crystal, case, functional, remark, result
clean cobalt (0001) surface, "reaction C6H9* + H2O → hexyne + OH* at a full inhibitor layer of 3-hexyne (bound by hexyne → C6H9* + ½ H2; 3.4 per nm²), 10 Pa gas pressure, 1.47 nm² cell", transition-state theory on rev-vdW-DF2//r2SCAN+rVV10, r2SCAN+rVV10 missed its lab check on layers' densities and losses, Arrhenius activation energy of desorption of the gaseous product (250 °C) 1.22 eV; log10 of the rate constant of desorption of the gaseous product in s⁻¹ (250 °C) 8.9
clean TiN (100) facet, "reaction [CH3O]* + Ru(PhEt)(Et-chd) → [CH3O]Ru(PhEt)* + Et-chd (Ru(PhEt)(Et-chd) = (1-ethyl-1,4-cyclohexadiene)(ethylbenzene)ruthenium) at a full inhibitor layer of trimethoxy(propyl)silane (bound by Si(nPr)(OMe)3 → SiC5H13O2* + CH3O*; 1.7 per nm²), 10 Pa gas pressure, 1.78 nm² cell", transition-state theory on optB88-vdW//r2SCAN+rVV10, not checked against measurements; a spectator ligand has slipped on or left its metal; the separated products may be too high; with estimated vibrations, Arrhenius activation energy of desorption of the gaseous product (250 °C) 1.01 eV; log10 of the rate constant of desorption of the gaseous product in s⁻¹ (250 °C) 8.9
"amorphous TiO2 with 4.1 OH per nm², carrying the product of O-H* + Mo(NMe2)4 → O-Mo(NMe2)3* + HNMe2", "reaction Mo(NMe2)3* + H2 → MoH(NMe2)2* + HNMe2, 1.46 nm² cell, gas at 10 Pa", transition-state theory on r2SCAN+rVV10, not checked against measurements; its electronic state is in doubt; one patch of a glass that a learned potential made; the precursor's own reaction is doubtful, Arrhenius activation energy of desorption of the gaseous product (250 °C) 1.52 eV; log10 of the prefactor of desorption of the gaseous product in s⁻¹ (250 °C) 17.4; log10 of the rate constant of desorption of the gaseous product in s⁻¹ (250 °C) 2.7
"wurtzite CoO(0001) with 5.7 bridging OH per nm² (a model of cobalt's native oxide), carrying the product of Ru(tmm)(CO)3 → C7H5O3Ru* + H* (by C-H scission, and then H2O leaves to the gas, taking the surface's OH with it)", "reaction Ru(CO)3(C4H5)* + H2 → Ru(CO)2(C4H5)(H2)* + CO, 10 Pa gas pressure, 1.40 nm² cell", transition-state theory on optB88-vdW//r2SCAN+rVV10, not checked against measurements; the precursor's own reaction is doubtful; this method nearly closes the oxide's gap, Arrhenius activation energy of desorption of the gaseous product (250 °C) 0.54 eV; log10 of the rate constant of desorption of the gaseous product in s⁻¹ (250 °C) 10.7
bare Cu(100), "reaction [C4H9S]* + MoCl5 → Cl* + [C4H9S]MoCl4 at a full inhibitor layer of butanethiol (bound by BuSH → C4H9S* + ½ H2; 5.9 per nm²), 1.01 nm² cell, gas at 10 Pa", transition-state theory on r2SCAN+rVV10, not checked against measurements; each molecule is taken to wait as the bound ion; includes a rearrangement of the surface; other bonds change too; with estimated vibrations, Arrhenius activation energy of desorption of the gaseous product (400 °C) 1.01 eV; log10 of the prefactor of desorption of the gaseous product in s⁻¹ (400 °C) 19.4; log10 of the rate constant of desorption of the gaseous product in s⁻¹ (400 °C) 11.9
"hydroxylated monoclinic ZrO2(-111), with 4.5 bridging OH per nm², carrying the product of O-H* + RuCpEt(CO)2 → O-RuEt(CO)2* + CpH", "reaction RuEt(CO)2* + H2 → RuH(CO)2* + C2H6, 1.33 nm² cell, gas at 10 Pa", transition-state theory on rev-vdW-DF2//r2SCAN+rVV10, not checked against measurements; the reference surface relaxed to a lower form, Arrhenius activation energy of desorption of the gaseous product (250 °C) 0.17 eV; log10 of the rate constant of desorption of the gaseous product in s⁻¹ (250 °C) 12.6
amorphous WO3 with 4.1 OH/nm² (model of the native oxide on W), "reaction O-H* + MoCl5 → O-MoCl4* + HCl at a full inhibitor layer of acetic acid (bound by AcOH + OH* → C2H3O2* + H2O; 3.4 per nm²), 10 Pa gas pressure, 1.46 nm² cell", transition-state theory on optB88-vdW//r2SCAN+rVV10, "not checked against measurements; a product has no bond to the surface, and might desorb; a surface atom is drawn up, over an unknown barrier; may be too low, as electrons probably enter the slab's coarsely sampled conduction band; one patch of a glass that a learned potential made; with estimated vibrations", Arrhenius activation energy of desorption of the gaseous product (400 °C) 0.30 eV; log10 of the rate constant of desorption of the gaseous product in s⁻¹ (400 °C) 12.5
a-Si3N4 with 4.3 NH2/nm² and 4.3 NH/nm², "reaction N-H* + Mn(EtCp)2 → N-Mn(EtCp)* + EtCpH (Mn(EtCp)2 = bis(ethylcyclopentadienyl)manganese), 10 Pa gas pressure, 1.16 nm² cell", transition-state theory on optB88-vdW//r2SCAN+rVV10, "not checked against measurements; includes a change of spin, on which the methods differ by about 1 eV; its edge-sharing tetrahedra may be unusually reactive; one patch of a glass that a learned potential made; the slab has a lower form", Arrhenius activation energy of desorption of the gaseous product (250 °C) 0.83 eV
methylated amorphous SiO2 with 2.8 Si-CH3/nm² and 1.4 OH/nm² (model of SiOCH), "reaction O-H* + Cu(dmap)2 → O-Cu(dmap)* + Hdmap (Cu(dmap)2 = bis(1-dimethylamino-2-propoxo)copper), 10 Pa gas pressure, 1.45 nm² cell", transition-state theory on ωB97M-V//r2SCAN+rVV10, not checked against measurements; one patch of a glass that a learned potential made; the slab may have a lower form, Arrhenius activation energy of desorption of the gaseous product (250 °C) 1.10 eV; log10 of the rate constant of desorption of the gaseous product in s⁻¹ (250 °C) 8.7
clean tungsten (110) surface, "reaction [C3H2N2]H* + MoCl5 → [C3H2N2]MoCl4* + HCl at a full inhibitor layer of imidazole (bound by imidazole → C3H3N2* + ½ H2; 6.1 per nm²), 10 Pa gas pressure, 1.48 nm² cell", transition-state theory on optB88-vdW//r2SCAN+rVV10, not checked against measurements; each molecule is taken to wait as the bound ion; with estimated vibrations, Arrhenius activation energy of desorption of the gaseous product (400 °C) 0.44 eV; log10 of the rate constant of desorption of the gaseous product in s⁻¹ (400 °C) 12.8
disordered RuO2 on Ru(0001) with an OH density of 3.8 nm⁻² (ruthenium native-oxide model), "reaction O-H* + HfCp2Cl2 → O-Hf(C5H5)2Cl* + HCl (HfCp2Cl2 = dichlorobis(cyclopentadienyl)hafnium), 10 Pa gas pressure, 1.57 nm² cell", transition-state theory on optB88-vdW//r2SCAN+rVV10, not checked against measurements; its electronic state is in doubt; one patch of a glass that a learned potential made, Arrhenius activation energy of desorption of the gaseous product (250 °C) 0.52 eV; log10 of the rate constant of desorption of the gaseous product in s⁻¹ (250 °C) 10.2
amorphous HfO2 with 6.7 OH per nm², "reaction [C6H6N]* + LaCp3 → C5H5* + [C6H6N]La(C5H5)2 (LaCp3 = tris(cyclopentadienyl)lanthanum) at a full inhibitor layer of aniline (bound by aniline + OH* → C6H6N* + H2O; 4.2 per nm²), 1.19 nm² cell, gas at 10 Pa", transition-state theory on HSE06-D3(BJ)//r2SCAN+rVV10, not checked against measurements; one patch of a glass that a learned potential made; with estimated vibrations, Arrhenius activation energy of desorption of the gaseous product (250 °C) 1.60 eV; log10 of the rate constant of desorption of the gaseous product in s⁻¹ (250 °C) 4.2